MgPbSSe in P-4m2, same cell size and shape as CdMgSSe by PBEsol -> wavenumber of the lowest-lying optical phonon at the Brillouin zone centre (negative if imaginary) -87.17 cm-1